Computed values

* NaBaP (P-62m, No. 189): PET-OMAD-S (machine-learned potential) bulk modulus K 35 GPa